| compound | case | method | remark | free-surface segregation energy from an interstitial site in bulk Cu (negative if bound) (solute at its most stable site on either fracture surface) [eV] |
|---|---|---|---|---|
| O at the fcc Cu Σ9 (221)[1-10] symmetric tilt GB | one solute atom per 0.77 nm² | DFT (r2SCAN) | not checked against measurements | -2.15 |